Calculated properties

crystal & symmetry & case & theory & remark & result \\
\hline
Na2TiO3 & - & (001) film, about 8 Å thick, with Ag for the outermost Na & HSEsol & - & ionisation energy 7.04 eV \\
ordered PdNiAs0.5P0.5 & #99 & - & r²SCAN & - & electronic DOS in a window of about ±0.4 eV centered on the Fermi energy 0.622 states/eV per atom; elastic stiffness c11 175.9 GPa; elastic stiffness c12 139.2 GPa; elastic stiffness c13 150.0 GPa; elastic stiffness c33 241.6 GPa; elastic stiffness c44 9.10 GPa \\
NaBa2O6I & #139 & - & HSEsol & - & calculated largest spacing between adjacent energy levels near the Fermi level 4.250 eV; calculated occupied-unoccupied gap 4.250 eV \\
MnPbTeO6 & P312 & neutral F interstitial, 27-atom cell & HSE & not the ground state; doubtful: the moment doesn't fit the electron count, so bands are partly filled on this k-mesh & calculated largest spacing between adjacent energy levels near the Fermi level 1.976 eV; calculated occupied-unoccupied gap 0.000 eV; total spin moment per cell 8.25 μ_B; largest single-site spin moment (m_max) 2.727 μ_B \\